crystal, space group, system, functional, remark, result
Ba2CdSe2F2, P-4m2, "S substituting for F (site 1 of 2), 1 in 8", LDA, -, net spin moment of the cell 0.913 μB; largest spin moment on one atom 0.237 μB
monoclinic ZnVF₅, C2/c, "neutral F-site vacancy (v_F) (site 2 of 3), 28-atom host supercell", optB88-vdW, -, net spin moment of the cell 9 μB; largest spin moment on one atom 2.449 μB
orthorhombic Na₂Pd₃O₄, Immm, "neutral Na-site vacancy (V_Na), 36-atom host supercell", PBEsol, doubtful, net spin moment of the cell 0.199 μB; largest spin moment on one atom 0.022 μB
cubic MgNbRuAl, F-43m, "neutral Ru-on-Al antisite (Ru_Al), 32-atom host supercell", PBEsol, "doubtful: the moment doesn't fit the electron count, so bands are partly filled on this k-mesh", net spin moment of the cell 4.108 μB; largest spin moment on one atom 1.503 μB
tetragonal YCu₂BiO₂Se₂, P4mm, "Ti substitutional on Y (Ti_Y), substituted fraction x = 1/4", MS0, -, net spin moment of the cell 0.999 μB; largest spin moment on one atom 0.859 μB
trigonal Ba₃Hf₂MnO₉, P-3m1, "neutral H at an interstitial site (Hᵢ), 30-atom host supercell", BLYP, -, net spin moment of the cell 6.997 μB; largest spin moment on one atom 3.489 μB
chalcopyrite AgInTe₂, -, "Mo substitutional on Ag (Mo_Ag), with 10% molybdenum", PBEsol, doubtful, net spin moment of the cell 0.252 μB; largest spin moment on one atom 0.105 μB
hexagonal beta-CuCNS, -, "Ni substitutional on Cu (Ni_Cu), substituted fraction x = 1/8", r²SCAN+rVV10, -, net spin moment of the cell 1 μB; largest spin moment on one atom 0.690 μB
monoclinic In₃GaAl₃N₇, Cm, "neutral N interstitial (Nᵢ), 42-atom host supercell", r²SCAN, -, net spin moment of the cell 1 μB; largest spin moment on one atom 0.251 μB
orthorhombic CsCeCuS₃, Cmcm, "Pr substitutional on Ce (Pr_Ce), substituted fraction x = 1/6", PBEsol, -, net spin moment of the cell 1 μB; largest spin moment on one atom 1.384 μB
tetragonal MgZn₂Se₃, I-4m2, "neutral Mg-site vacancy (V_Mg), 30-atom host supercell", r²SCAN+D3(BJ), -, net spin moment of the cell 1.989 μB; largest spin moment on one atom 0.235 μB
scheelite-type BaWO4, I41/a, "Ru substituting for W, 1 in 8", PBEsol, -, net spin moment of the cell 2 μB; largest spin moment on one atom 0.863 μB
HoOH, F-43m, "N substituting for O, 25% N", r²SCAN+SOC, doubtful, "net spin moment of the cell 14.82 μB; largest spin moment on one atom 3.792 μB; largest orbital moment on one atom, in size 0.971 μB"
SrTa2O6, Pnma, "In substituting for Sr, 1 in 4", r²SCAN, doubtful: two programs disagree under PBEsol, net spin moment of the cell 1 μB; largest spin moment on one atom 0.322 μB
tetragonal LiHg₂TlS₄, I-42m, "Au substitutional on Hg (Au_Hg), substituted fraction x = 1/8", PBEsol, doubtful, net spin moment of the cell 0.328 μB; largest spin moment on one atom 0.078 μB
hexagonal NaBrF₂, P6₃/mmc, "Te substitutional on Br (Te_Br), substituted fraction x = 1/8", LDA, "doubtful: the moment doesn't fit the electron count, so bands are partly filled on this k-mesh", net spin moment of the cell 0.656 μB; largest spin moment on one atom 0.447 μB
LiLa2SbO6, P21/c, "neutral H interstitial, 40-atom cell", r²SCAN, -, net spin moment of the cell 1 μB; largest spin moment on one atom 0.166 μB
trigonal Cd₂HgZn₃Se₆, P3m1, "Sb substitutional on Cd (Sb_Cd) (site 2 of 2), with 25% antimony", r²SCAN, doubtful, net spin moment of the cell 0.500 μB; largest spin moment on one atom 0.143 μB
monoclinic HfO₂, P2₁/c, "Mg substitutional on Hf (Mg_Hf), with 25% magnesium", r²SCAN, -, net spin moment of the cell 2 μB; largest spin moment on one atom 0.699 μB
TeO3, P6322, "neutral Te vacancy, 48-atom cell", PBEsol, -, net spin moment of the cell 6 μB; largest spin moment on one atom 0.809 μB
LiF2H, R-3m, "O substituting for F, 1 in 16", HSE06, -, net spin moment of the cell 1 μB; largest spin moment on one atom 0.760 μB
tetragonal GeSiO₄, P-42₁m, "neutral Ge-site vacancy (V_Ge), 24-atom host supercell", LDA, "doubtful: the moment doesn't fit the electron count, so bands are partly filled on this k-mesh", net spin moment of the cell 3.615 μB; largest spin moment on one atom 0.515 μB
monoclinic Ca₅MnSe₆, C2/m, "Sb substitutional on Se (Sb_Se) (site 2 of 2), substituted fraction x = 1/18", LDA, -, net spin moment of the cell 14 μB; largest spin moment on one atom 4.740 μB
monoclinic SnGe₂SiSe₈, P2, "Sb substitutional on Se (Sb_Se) (next to 1 Si and 1 Sn), substituted fraction x = 1/16", LDA, -, net spin moment of the cell 0.994 μB; largest spin moment on one atom 0.262 μB